First-principles data

According to r2SCAN with HSE06 band edges, Si vacancy in Li2CdSiS4 in Pmn21 (remark: further charges may be stable) has a charge-state transition level (2+/+) referenced to the VBM of 1.39 eV, a charge-state transition level (2+/+) under the CBM of 2.48 eV, a charge-state transition level (+/0) referenced to the VBM of 1.57 eV, a charge-state transition level (+/0) under the CBM of 2.30 eV, a charge-state transition level (0/2-) referenced to the VBM of 1.84 eV and a charge-state transition level (0/2-) under the CBM of 2.02 eV.

According to r2SCAN+rVV10 with HSE06 band edges, nitrogen at the tellurium position (N<sub>Te</sub>) in Ba<sub>2</sub>Ge<sub>2</sub>Te<sub>5</sub> in Pna2<sub>1</sub> (4a site at (0.06, 0.68, 0.95)) has a charge-state transition level (0/-) referenced to the VBM of 0.09 eV and a charge-state transition level (0/-) under the CBM of 1.26 eV.

At the HSE06 level, aluminum at the zirconium position (Al<sub>Zr</sub>) in monoclinic zirconium dioxide in P2<sub>1</sub>/c shows a charge-state transition level (+/-) referenced to the VBM of 1.30 eV and a charge-state transition level (+/-) under the CBM of 3.95 eV.

At the HSE06 level, hydrogen in an interstitial position (H<sub>i</sub>) in Sr<sub>2</sub>Bi<sub>2</sub>O<sub>7</sub> in Imma shows a charge-state transition level (+/0) referenced to the VBM of 1.66 eV and a charge-state transition level (+/0) under the CBM of 0.01 eV.

At the r2SCAN level, O on As's site next to a vacancy of Al in zinc-blende AlAs in F-43m shows a charge-state transition level (+/0) referenced to the VBM of -0.10 eV, a charge-state transition level (0/-) referenced to the VBM of 0.56 eV and a charge-state transition level (-/2-) referenced to the VBM of 0.89 eV.

At the HSE06 level, Mn on Si's site in BaSi6ON8 in Imm2 (site 8e at 0.2 0.34 0.97) shows a charge-state transition level (2-/3-) referenced to the VBM of 5.58 eV and a charge-state transition level (2-/3-) under the CBM of 0.04 eV.

According to r2SCAN with HSE06 band edges, bromine at the oxygen position (Br<sub>O</sub>) in m-hafnia (at (0.43, 0.17, 0.66) on a 4e lattice site) has a charge-state transition level (+/0) referenced to the VBM of 4.96 eV and a charge-state transition level (+/0) under the CBM of 0.73 eV.

According to r2SCAN, C on Si's site next to a vacancy of O in α-quartz SiO2 in P3221 (remark: some electrons of C_Si–v_O(-3) may be the host's own; C_Si–v_O(-3) may not be converged) has a charge-state transition level (2-/3-) referenced to the VBM of 6.72 eV.

According to HSE06, As on Si's site next to As on Si's site in zinc-blende SiGe in F-43m (an ordered alloy) (remark: As_Si–As_Si(+2) can rearrange into a lower defect; As_Si–As_Si can rearrange into a lower defect) has a charge-state transition level (2+/+) referenced to the VBM of 0.90 eV and a charge-state transition level (2+/+) under the CBM of 0.19 eV.

At the r2SCAN with HSE06 band edges level, antisite sulfur on the zinc sublattice (S<sub>Zn</sub>) in MgZn<sub>2</sub>S<sub>3</sub> in Imm2 shows a charge-state transition level (2+/+) referenced to the VBM of 0.37 eV, a charge-state transition level (2+/+) under the CBM of 3.32 eV, a charge-state transition level (+/0) referenced to the VBM of 0.82 eV, a charge-state transition level (+/0) under the CBM of 2.87 eV, a charge-state transition level (0/-) referenced to the VBM of 1.97 eV and a charge-state transition level (0/-) under the CBM of 1.72 eV.

At the r2SCAN with HSE06 band edges level, F on O's site in Ba2Y(CO3)2F3 in Pbcn (site 8d at 0.09 0.48 0.89) (remark: further charges may be stable) shows a charge-state transition level (+/-) referenced to the VBM of 3.93 eV and a charge-state transition level (+/-) under the CBM of 3.44 eV.

At the r2SCAN level, the zinc-yttrium pair (Zn<sub>Al</sub>–Y<sub>Al</sub>) in sapphire (aluminum oxide) shows a charge-state transition level (2+/+) referenced to the VBM of -0.36 eV, a charge-state transition level (+/0) referenced to the VBM of 0.22 eV and a charge-state transition level (0/-) referenced to the VBM of 0.80 eV.